Calculated properties

CuMoBr6 in R-3
functional: r2SCAN+U+rVV10
magnetic moment per atom: 0.12 μB/atom